Simulation summary

r²SCAN gives a (11-20) slab of Ti3NiS6 (R-3) (11.5 Å thick film) a DOS near E_F (about ±0.2 eV) of 0.378 states/eV per atom.

Stillinger-Weber (force field) gives ordered Cd0.4Hg0.4Zn0.2S (Cm) a Voigt–Reuss–Hill shear modulus of 28.61 GPa, a Young's modulus E in the Hill approximation of 74.95 GPa, a Hill-averaged Poisson ratio of 0.310, an aggregate compressional wave velocity V_P of 4.184 km/s, a transverse elastic wave velocity in the polycrystal of 2.197 km/s and a Debye temperature derived from elastic moduli of 254.1 K.

HISS predicts that ordered Mg0.4Cd0.6Se0.4Te0.6 (Imm2) has a calculated E_gap of 2.23 eV.

HSE gives neutral V_Zn (site 1 of 2) in BeZnTe2 (Cm) (32-atom host supercell) a calculated maximum gap around the Fermi energy of 2.654 eV and a calculated gap between the highest occupied and lowest unoccupied levels of 0.000 eV.

PET-OMat-S+D3(BJ) (machine-learned potential) gives a neutral S-on-P antisite in a sheet of CaPS3 (40-atom cell, from the pure elements) a formation energy E_f of 2.65 eV.

PET-OMat-S+D3(BJ) (machine-learned potential) predicts that K4ZnSb2 (R-3m) has a V/N of 41.1 Å^3/atom.

GGA-PBEsol gives Mg3Zn8Ga (Cm) a DOS near E_F (about ±0.4 eV) of 0.282 states/eV per atom.

BLYP gives a (100) slab of Ti4Co (I4/m) (3.5 Å thick film) (remark: doubtful: it includes the strain energy of another functional's geometry) a surface energy σ of 1.50 J m⁻².

r²SCAN predicts that MnAu2Ga (Fm-3m) has a V/N of 16.4 Å^3/atom.

r²SCAN gives Ta3Cd2 (I4/mmm) a V/N of 19.2 Å^3/atom.

HSE predicts that Ta15Sc2Nb13C15 (Cm) (two dopants in close proximity) has a DOS near E_F (about ±0.4 eV) of 0.302 states/eV per atom.

GGA-PBEsol gives Nb3Ir4Zn (P4/mmm) a DOS near E_F (about ±0.4 eV) of 0.776 states/eV per atom.